Calculated properties

Task: estimate the PBEsol result for RuNi<sub>4</sub> in Immm, orthorhombic.
Answer: ΔE<sub>f</sub> 0.07 eV atom⁻¹

Q: What does rSCAN give for Ta<sub>3</sub>NbMo<sub>2</sub> in I4/mmm, tetragonal (I4/mmm ordering, 56% unlike pairs) (remark: doubtful: it includes the strain energy of another functional's geometry)?
A: The ΔE<sub>f</sub> is -0.12 eV atom⁻¹.